DFT results

r2SCAN gives oxygen vacancy (V_O) close to the interface between amorphous HfO₂ and amorphous In₃GaZn₂O₈ (5.5 Å from interface 2 in a-HfO₂, coordinated by 3 Hf) (remark: one site in one model; shallow levels aren't counted; a lower structure may be missing) a stable charge state across the a-In₃GaZn₂O₈ band gap of 2 e.
HSE06 gives interstitial H near the interface of amorphous Al2O3 on amorphous In3GaZn2O8 (0.5 Å into the amorphous In3GaZn2O8 from interface 1, bonded to 1 O at charge +1, bonded to 1 Ga + 1 Zn at charge -1) (remark: one site in one model; shallow levels aren't counted) a stable charge state across the a-In₃GaZn₂O₈ band gap of 1 e.